AgAl<sub>6</sub>Ga<sub>3</sub> (Cmc2<sub>1</sub>, orthorhombic) by DFT-r2SCAN => plasma frequency 5.46 eV, rms Fermi velocity 7.46 ×10⁵ m/s, resistivity times mean free path 13.3 ×10⁻¹⁶ Ω m², lowest plasma frequency 5.11 eV, highest plasma frequency 5.86 eV, resistivity times mean free path along best axis 11.7 ×10⁻¹⁶ Ω m²